Calculated properties

According to PBE, the neutral Va_P defect (site 2 of 2) in trigonal ordered InP0.5As0.5 (P3m1) (32 atoms/cell) (remark: doubtful) has a total spin moment m_s of the cell of 0.445 Bohr magnetons and a largest local spin magnetic moment μ_spin of 0.032 Bohr magnetons.
At the PBE level, a (110)-oriented surface of rock-salt rubidium bromide (Fm-3m) (14.5 Å thick film) shows an ionization potential (IP) of 5.5 eV.
According to revPBE, a (010)-oriented surface of monoclinic IrPtGeSi (P21/m) (3.6 Å thick film) has an electronic DOS in a window of about ±0.2 eV centered on the Fermi energy of 0.439 states/eV per atom.
At the LDA level, monoclinic Bi4Sb4Se3S3Te6 (Pm) shows a theoretical electronic band gap of 0.3 eV.
According to PET-OMat-S (machine-learned potential), L10 NiAu has a volume of 14 Å^3/atom.
According to PBEsol, a (11-20)-oriented surface of trigonal PdTeSe (P3m1) (5.8 Å thick film) has an electronic DOS in a window of about ±0.2 eV centered on the Fermi energy of 0.301 states/eV per atom.
At the PBE level, the neutral Ru_Pt defect in orthorhombic Ru2Pt (Immm) (27-atom cell, Ru-rich growth conditions) (remark: doubtful: it includes the strain energy of another functional's geometry) shows an energy of formation of 0.2 eV.
At the PBEsol level, anti-K2NiF4-type Sr4Sb2O shows a theoretical width of the largest electronic gap close to E_F of 0.861 eV and a theoretical HOMO-LUMO energy gap ΔE_HL of 0.861 eV.